DFT results

When H at an interstitial site in amorphous In-Sn-Zn oxide (In:Sn:Zn = 3:1:2 at. ratio) is calculated with HSE06 (remark: a learned potential made the glass; not checked against measurements; leaves out levels buried in the valence band; some of its traps are shallow in r2SCAN, and may ionise in a larger cell), the site standard deviation of the occupied KS defect level for hydroxyl plus two trapped electrons at charge -1 is 0.31 eV.